Computed values

orthorhombic Cs2CrBr4 (Cmce); r2SCAN+U+rVV10; volume 36.1 Å³ per atom
triclinic Li4MoO5 (P-1); HSE06; calculated band gap 4.20 eV
trigonal Cm2O2(CN2) (P-3m1); r²SCAN; bulk modulus 115 GPa
BNI (Cmc21); rev-vdW-DF2; density 4.19 g/cm³; energy above competing phases 12 meV/atom